{"compound": "Cu-for-Al substitution at the Al₃Sc(111)‖3C-SiC(111) (Si-terminated) coincidence interface", "system": "preferred site, area per solute 1.16 nm², surface cell ratio 4:13, relative rotation 13.9°, residual SiC strain 4.1% / 4.1%", "method": "DFT-r2SCAN", "remark": "an idealized interface, with no sites tried inside the SiC", "Voronoi volume of the Cu solute [Å³]": 17.0}